Calculated properties

Mo5Re3 (Im-3m); r2SCAN; mass per unit volume: 14.07 g/cm³; E_compound − E_competing phases: 52 meV per atom; cohesive energy of the solid: 6.31 eV atom⁻¹; DOS at E_F: 0.83 per eV per atom
CuLuS₂ (P3m1); r2SCAN; mass per unit volume: 6.49 g/cm³; E_compound − E_competing phases: -19 meV per atom; cohesive energy of the solid: 5.09 eV atom⁻¹
Sb₃Sr (Pm3̄m); PBEsol; mass per unit volume: 6.76 g/cm³; DOS at E_F: 0.43 per eV per atom
HgRbS₃Y (P2₁/m); r2SCAN+rVV10; mass per unit volume: 4.57 g/cm³; cohesive energy of the solid: 3.97 eV atom⁻¹
Nb₃Re (Immm); r2SCAN; mass per unit volume: 11.34 g/cm³; cohesive energy of the solid: 6.94 eV atom⁻¹; DOS at E_F: 0.571 per eV per atom
ISbSe (Pnma); optB86b-vdW; mass per unit volume: 5.72 g/cm³; E_compound − E_competing phases: -38 meV per atom; vs observed: density = 5.88 g/cm³ (298 K, X-ray)
AlH₆NaRu (F4̄3m); r2SCAN; mass per unit volume: 3.79 g/cm³; cohesive energy of the solid: 2.93 eV atom⁻¹
Ca2PdTiO6 (P21/c); r2SCAN; mass per unit volume: 4.88 g/cm³; E_compound − E_competing phases: 19 meV per atom; cohesive energy of the solid: 5.55 eV atom⁻¹
F₈LiN₂NaW₂ (P4̄); r2SCAN; mass per unit volume: 4.60 g/cm³; E_compound − E_competing phases: 29 meV per atom; cohesive energy of the solid: 4.93 eV atom⁻¹
PtTeTh (P4/nmm); PBE; mass per unit volume: 11.58 g/cm³; E_compound − E_competing phases: 34 meV per atom; cohesive energy of the solid: 5.93 eV atom⁻¹; DOS at E_F: 0.33 per eV per atom
F₃O₄PSn₃ (R3); r2SCAN+rVV10; mass per unit volume: 4.63 g/cm³; E_compound − E_competing phases: -9 meV per atom; cohesive energy of the solid: 4.75 eV atom⁻¹
Ba₂Si₆Sr (P3̄m1); PBE; mass per unit volume: 3.95 g/cm³; E_compound − E_competing phases: 11 meV per atom; cohesive energy of the solid: 4.00 eV atom⁻¹; DOS at E_F: 0.29 per eV per atom
O₅PTa (P2₁/c); r2SCAN; mass per unit volume: 5.45 g/cm³; cohesive energy of the solid: 6.44 eV atom⁻¹
MgTmZn₄ (F4̄3m); r2SCAN; mass per unit volume: 7.35 g/cm³; DOS at E_F: 0.303 per eV per atom
P₄S₄Si (P4̄); optB86b-vdW; mass per unit volume: 2.36 g/cm³
K2NiF4-type F₄Rb₂Zn (I4/mmm); r2SCAN+rVV10; mass per unit volume: 4.54 g/cm³; E_compound − E_competing phases: -10 meV per atom; cohesive energy of the solid: 3.89 eV atom⁻¹
CuLuSSe (P2₁/m), spin polarisation off; r2SCAN+D4; mass per unit volume: 6.98 g/cm³
CaLiMg (Cmcm); r2SCAN; mass per unit volume: 1.41 g/cm³; E_compound − E_competing phases: -1 meV per atom; cohesive energy of the solid: 1.87 eV atom⁻¹; DOS at E_F: 0.63 per eV per atom
B₂K₂O₆Sn (R3̄m); r2SCAN+rVV10; mass per unit volume: 3.87 g/cm³; E_compound − E_competing phases: -1 meV per atom; cohesive energy of the solid: 5.53 eV atom⁻¹
InNiPPt₄ (P4/mmm); r2SCAN; mass per unit volume: 15.43 g/cm³; cohesive energy of the solid: 5.19 eV atom⁻¹; DOS at E_F: 0.175 per eV per atom
BiHg₃Pb₂Sr₃ (P3m1); r2SCAN; mass per unit volume: 8.64 g/cm³; cohesive energy of the solid: 2.22 eV atom⁻¹; DOS at E_F: 0.48 per eV per atom
BeO₃Ti (R3̄c); r2SCAN; mass per unit volume: 3.86 g/cm³; E_compound − E_competing phases: 142 meV per atom; cohesive energy of the solid: 6.45 eV atom⁻¹
ThSe (Fm-3m); PBEsol; mass per unit volume: 10.20 g/cm³; DOS at E_F: 0.74 per eV per atom; vs observed: density = 10.16 g/cm³ (NaCl type, X-ray density, X-ray diffraction)
Al₂S₄Zn (R3m); r2SCAN+rVV10; mass per unit volume: 3.03 g/cm³; cohesive energy of the solid: 4.16 eV atom⁻¹; vs observed: Al2S4Zn (wurtzite, P63mc): density = 2.727 g/cm³ (calculated from lattice parameters)
Li3NbO4 (Fmm2); r2SCAN+rVV10; mass per unit volume: 4.16 g/cm³; E_compound − E_competing phases: 59 meV per atom; cohesive energy of the solid: 5.48 eV atom⁻¹
AgTeI (P41); r2SCAN+rVV10; mass per unit volume: 5.96 g/cm³; E_compound − E_competing phases: 33 meV per atom; cohesive energy of the solid: 2.53 eV atom⁻¹
K₂O₂ (Immm); r2SCAN+rVV10; mass per unit volume: 2.47 g/cm³; E_compound − E_competing phases: -98 meV per atom; cohesive energy of the solid: 3.11 eV atom⁻¹; vs observed: K2O2 (Cmce): density = 2.4 g/cm³
AgAuBr₄ (I4/mcm); optB86b-vdW; mass per unit volume: 6.36 g/cm³; E_compound − E_competing phases: 69 meV per atom
CrOCl (Pmmn); r2SCAN+U+rVV10; mass per unit volume: 3.62 g/cm³; E_compound − E_competing phases: 24 meV per atom; vs observed: density = 3.5 g/cm³
Ca2CoRhH6 (Fm-3m); PBEsol; mass per unit volume: 4.67 g/cm³; DOS at E_F: 0.22 per eV per atom
Ag₂Ge₂Sr₃Te (P6₃/mmc); r2SCAN; mass per unit volume: 5.63 g/cm³; cohesive energy of the solid: 3.49 eV atom⁻¹; DOS at E_F: 0.164 per eV per atom
Cs2Na3(CN2)2(N3) (Fmm2); r2SCAN; mass per unit volume: 3.30 g/cm³; cohesive energy of the solid: 4.22 eV atom⁻¹